Relaxed structures from a DFT study of these cases:
- a Ga dangling bond (backed by three N) with added F near the interface of Si3N4 on the polar faces of GaN
- a Ga dangling bond (backed by three N) near the interface of Si3N4 on the polar faces of GaN

They can include metastable forms and reference structures, such as a clean host or a free molecule. Learned potentials proposed many of the starting structures, and made any amorphous part.

A periodic cell (FGa75H21N146Si50, charge -1), relaxed in HSE06:
293
Lattice="11.4786 0 0 -0.4415 11.4701 0 -0.2932 -0.2245 23.9293" pbc="T T T"
H 7.267 10.285 0.023
N 10.167 1.23 0.446
N 0.018 6.628 0.514
N 9.187 4.404 0.678
N 6.148 4.967 0.743
N 7.003 1.962 0.804
N 3.845 2.717 0.831
N 0.767 3.567 0.832
N 3.061 5.777 0.834
N 2.168 8.863 0.806
N 10.543 9.637 0.795
N 4.313 11.11 0.755
N 1.691 0.433 0.853
N 8.306 7.357 0.929
N 5.272 8.081 0.869
N 7.424 10.397 1.011
Ga 8.742 2.5 1.26
Ga 1.778 7.028 1.337
Ga 9.236 10.968 1.333
Ga 0.412 1.681 1.369
Ga 5.699 3.169 1.412
Ga 10.956 4.875 1.416
Ga 4.76 6.256 1.392
Ga 10.135 7.842 1.359
Ga 0.851 10.181 1.404
Ga 6.539 0.269 1.451
Ga 3.378 0.906 1.459
Ga 2.593 4.098 1.469
Ga 7.849 5.561 1.461
Ga 3.924 9.351 1.461
Ga 6.992 8.609 1.573
N 0.357 1.743 3.342
N 8.802 2.503 3.274
N 10.962 4.818 3.336
N 4.874 6.27 3.318
N 1.619 7.071 3.271
N 10.09 7.852 3.318
N 3.933 9.444 3.344
N 9.222 10.94 3.307
N 6.551 0.204 3.402
N 3.472 0.966 3.407
N 5.663 3.244 3.37
N 2.572 4.002 3.405
N 7.896 5.543 3.38
N 0.812 10.129 3.37
N 7.007 8.614 3.471
Ga 1.685 0.449 3.996
Ga 10.096 1.236 3.998
Ga 7.02 1.993 3.965
Ga 3.9 2.743 4.035
Ga 0.811 3.512 4.003
Ga 9.218 4.263 3.987
Ga 6.117 5.019 4.006
Ga 3.03 5.827 3.989
Ga -0.064 6.598 4
Ga 8.345 7.336 4.026
Ga 2.14 8.848 4.026
Ga 10.536 9.646 3.987
Ga 7.456 10.421 4.016
Ga 4.35 11.173 4.04
Ga 5.208 8.079 4.066
F 3.443 7.578 4.794
N 7.008 1.985 5.94
N 9.217 4.274 5.942
N 1.676 0.473 5.973
N 10.087 1.227 5.964
N 3.905 2.715 5.989
N 0.796 3.498 5.962
N 6.119 5.027 5.959
N 2.999 5.69 6.028
N -0.057 6.58 5.958
N 8.367 7.34 5.97
N 2.056 8.943 6.043
N 10.511 9.657 5.95
N 7.462 10.424 5.971
N 4.345 11.149 5.996
N 5.322 8.114 6.059
Ga 6.554 0.202 6.598
Ga 3.447 0.943 6.622
Ga 0.369 1.735 6.629
Ga 8.76 2.495 6.589
Ga 5.669 3.243 6.59
Ga 2.566 3.966 6.64
Ga 10.986 4.793 6.59
Ga 7.883 5.555 6.563
Ga 4.774 6.3 6.592
Ga 1.734 7.083 6.586
Ga 10.123 7.876 6.601
Ga 7.049 8.633 6.61
Ga 3.892 9.349 6.603
Ga 9.209 10.919 6.617
Ga 0.776 10.182 6.656
N 8.758 2.496 8.548
N 7.882 5.564 8.508
N 1.72 7.084 8.547
N 6.547 0.192 8.57
N 3.445 0.956 8.588
N 0.384 1.727 8.611
N 5.666 3.233 8.551
N 2.572 3.991 8.6
N 10.994 4.79 8.552
N 4.792 6.282 8.558
N 10.117 7.904 8.561
N 7.02 8.631 8.559
N 3.895 9.352 8.562
N 0.802 10.162 8.632
N 9.213 10.912 8.585
Ga 9.206 4.301 9.128
Ga -0.047 6.6 9.141
Ga 8.346 7.35 9.131
Ga 5.242 8.078 9.13
Ga 10.085 1.228 9.201
Ga 6.992 1.977 9.187
Ga 3.901 2.736 9.227
Ga 6.128 5.015 9.155
Ga 3.015 5.79 9.19
Ga 2.131 8.859 9.212
Ga 7.445 10.401 9.201
Ga 4.319 11.132 9.177
Ga 1.706 0.448 9.298
Ga 0.826 3.509 9.256
Ga 10.539 9.679 9.297
N 8.349 7.37 11.05
N 10.063 1.241 11.146
N 9.199 4.337 11.059
N 6.145 4.979 11.114
N 3.006 5.799 11.148
N -0.06 6.632 11.067
N 5.249 8.041 11.08
N 4.28 11.088 11.121
N 6.994 1.958 11.162
N 3.901 2.75 11.187
N 2.144 8.831 11.182
N 7.431 10.393 11.174
N 1.721 0.432 11.287
N 0.824 3.525 11.256
N 10.551 9.741 11.335
Ga 6.477 0.154 11.719
Ga 8.773 2.562 11.7
Ga 10.959 4.867 11.656
Ga 7.872 5.617 11.718
Ga 4.799 6.247 11.701
Ga 10.093 7.893 11.739
Ga 6.999 8.581 11.704
Ga 3.931 9.273 11.739
Ga 5.671 3.215 11.776
Ga 1.677 7.049 11.814
Ga 3.498 0.959 11.87
Ga 0.35 1.712 11.861
Ga 2.606 4.051 11.92
Ga 9.128 10.999 11.871
Ga 0.929 10.102 12.006
H 0.193 1.515 13.404
H 3.789 1.121 13.461
N 6.106 0.001 13.553
N 8.944 2.947 13.555
N 10.795 5.194 13.593
N 8.083 5.766 13.638
N 5.015 6.088 13.602
N 9.992 7.809 13.637
N 6.981 8.268 13.598
N 1.395 7.126 13.742
N 4.055 8.666 13.744
N 2.947 4.272 13.801
N 9.022 -0.001 13.949
N 5.575 3.126 13.876
H -0.017 4.531 14.01
N 1.567 9.809 13.965
H 6.543 3.376 14.101
Si 9.155 4.567 14.082
H 4.264 9.601 14.122
Si 8.397 7.407 14.152
Si 5.492 7.596 14.191
Si -0.222 6.83 14.266
Si 4.55 4.638 14.357
H 0.452 2.651 14.462
Si 2.381 8.331 14.481
H 9.319 10.974 14.496
Si 5.59 1.328 14.574
Si 6.956 11.181 14.626
Si 8.834 1.713 14.717
N 0.555 3.391 15.158
N 7.252 1.373 15.285
Si 2.176 3.906 15.27
Si 0.898 10.59 15.257
N 1.523 0.797 15.508
N 9.207 4.319 15.748
N 10.675 10.642 15.68
N 3.365 2.735 15.845
N 4.654 0.457 15.904
N 10.102 1.832 15.91
N 5.691 7.641 15.904
N 8.465 7.85 15.858
N 6.586 10.169 15.926
N -0.393 6.781 16.015
N 4.697 4.826 16.088
Si 10.616 3.454 16.171
N 2.803 8.035 16.172
Si -0.097 0.8 16.281
Si 3.021 1.173 16.279
H 9.052 5.107 16.361
N 1.945 5.25 16.401
Si 7.034 8.582 16.434
Si 9.803 7.578 16.898
Si 4.375 7.923 16.898
N 1.289 10.023 16.897
Si 5.27 10.861 16.916
Si 4.528 3.336 16.979
H 6.405 2.043 17.053
Si 3.44 5.39 17.201
Si 0.489 5.746 17.153
Si -0.362 10.194 17.3
N 4.245 9.571 17.52
N 11.069 4.208 17.611
Si 2.511 9.156 17.597
N 5.682 2.347 17.709
H 6.814 6.047 17.833
N 2.582 1.354 17.92
N 10.301 8.91 17.935
N -0.143 0.31 18.003
N 9.402 6.427 18.089
N 4.061 6.694 18.098
N 7.082 8.766 18.148
N 6.843 0.117 18.168
N 3.494 3.999 18.198
H 2.038 0.614 18.335
N 0.602 6.744 18.583
H 8.737 2.14 18.691
Si 7.929 5.987 18.793
Si 2.674 2.725 18.935
Si 7.366 10.359 18.872
Si 10.063 3.887 19.047
Si 5.895 1.275 19.143
N 9.655 2.205 19.117
N 8.357 4.421 19.329
N 2.11 8.841 19.329
Si 10.368 0.682 19.423
Si 10.569 6.511 19.375
N 8.977 10.671 19.493
Si 10.106 9.294 19.636
Si 6.503 8.122 19.713
Si 4.279 6.271 19.819
N 4.976 -0.074 19.938
Si 1.602 7.26 19.934
N 1.306 3.027 19.965
N 3.83 2.283 20.098
N 10.934 4.974 20.069
N 5.43 4.896 20.162
N 7.496 6.854 20.239
N 2.566 5.857 20.264
N 9.891 7.772 20.313
N 4.896 7.921 20.263
N 6.641 9.751 20.309
N 6.402 2.474 20.35
Si 7.115 4.037 20.43
N 2.138 0.318 20.494
Si 1.126 4.653 20.611
N -0.025 9.887 20.579
Si 1.721 10.062 20.569
Si 4.9 3.358 20.747
Si 3.773 0.726 20.788
Si 4.783 9.74 20.793
N 10.994 0.929 21.136
Si 1.133 1.598 21.053
H -0.382 10.699 21.096
N 0.69 7.353 21.535
Si 8.687 7.364 21.465
H 0.148 8.214 21.488
N 3.143 9.893 21.656
Si 7.262 10.09 21.91
N 8.375 0.274 22.153
N 7.37 4.288 22.161
N 0.768 4.824 22.313
N 9.537 6.015 22.341
N 8.194 8.736 22.309
N 4.52 3.628 22.399
N 5.531 10.152 22.385
H 7.579 0.808 22.518
N 4.077 0.943 22.456
Si 9.812 1.251 22.516
N 1.68 2.302 22.532
N 10.126 3.025 22.52
H 5.504 6.102 22.547
Si -0.178 6.227 22.638
Si 8.971 4.386 22.836
Si 5.796 4.706 22.933
Si 4.06 10.84 22.948
Si 3.432 2.405 23.044
Si 0.382 3.349 23.044
H 1.919 8.653 23.717
H 10.185 9.399 23.706
H 5.035 7.913 23.783
H 7.958 7.287 23.85
